crystal & symmetry & case & theory & remark & principal component of A(¹⁷O) with the smallest absolute value [MHz] & intermediate-magnitude principal value of the ¹⁷O hyperfine tensor [MHz] & principal component of A(¹⁷O) with the largest absolute value [MHz] & core-polarisation term of the isotropic ¹⁷O HFCC [MHz] \\
\hline
α-Al$_2$O$_3$ & - & Ni in an interstitial position ($\mathrm{Ni_{i}}$), charge +2, spin 1, about S6 symmetry, nucleus: O with 4 Al at 1.90 to 2.08 Å and 1 Ni at 1.97 Å, 1.97 Å from the atom with the most spin, mean of 6 alike & HSE & - & -13.9 & -14.0 & -34.2 & 4.42 \\
baddeleyite-type HfO$_2$ & - & S-H pair ($\mathrm{S_{O}}$–$\mathrm{H_{i}}$), charge 0, spin 1/2, on the O site with 3 Hf at a mean 2.08 Å, about C1 symmetry, nucleus: O with 3 Hf at 2.08 to 2.12 Å, 4.16 Å from the atom with the most spin & HSE & this charge is never the stable one & -10.3 & -10.4 & -23.6 & 3.41 \\
monoclinic ZrO$_2$ & #14 & C-La pair ($\mathrm{C_{O}}$–$\mathrm{La_{Zr}}$), charge 0, spin 1/2, on the O site with 4 Zr at a mean 2.21 Å, about C1 symmetry, nucleus: O with 4 Zr at 2.13 to 2.39 Å, 2.63 Å from the atom with the most spin & HSE & - & -6.56 & -6.64 & -18.2 & 2.82 \\
wurtzite ZnO & - & Ag-In pair ($\mathrm{Ag_{Zn}}$–$\mathrm{In_{Zn}}$), charge +1, spin 1/2, about C1 symmetry, nucleus: O with 3 Zn at 1.93 to 1.99 Å and 1 Ag at 2.07 Å, 2.07 Å from the atom with the most spin & HSE & - & 2.11 & 2.32 & -71.4 & 20.9 \\
ZrHfO$_4$ & #7 & Al-Si pair ($\mathrm{Al_{Hf}}$–$\mathrm{Si_{Hf}}$), polar orthorhombic phase, Hf and Zr in alternate (001) planes, charge 0, spin 1/2, about C1 symmetry, nucleus: O with 2 Hf at 2.04 to 2.13 Å and 1 Zr at 2.15 Å, 4.85 Å from the atom with the most spin & HSE & a lower, rearranged state exists & -0.59 & -0.71 & -8.89 & 2.22 \\
periclase (MgO) & - & vanadium dopant on a Mg site, charge +2, spin 1/2, about D4h symmetry, nucleus: O with 6 Mg at 2.06 to 2.12 Å, 4.68 Å from the atom with the most spin, mean of 8 alike & HSE & - & -0.05 & -0.05 & -0.58 & 0.05 \\
hexagonal La$_2$O$_3$ & #164 & Zn dopant on a La site ($\mathrm{Zn_{La}}$), charge 0, spin 1/2, about Cs symmetry, nucleus: O with 1 Zn at 2.01 Å and 3 La at 2.43 to 2.53 Å, 3.11 Å from the atom with the most spin, mean of 2 alike & HSE & a lower, rearranged state exists & 1.51 & 1.57 & -13.4 & 4.14 \\
α-quartz SiO$_2$ & #154 & Mg-S pair ($\mathrm{Mg_{Si}}$–$\mathrm{S_{O}}$), charge -1, spin 1/2, about C1 symmetry, nucleus: O with 2 Si at 1.61 to 1.62 Å, 3.17 Å from the atom with the most spin & HSE & - & -8.43 & -8.46 & -16.2 & 1.78 \\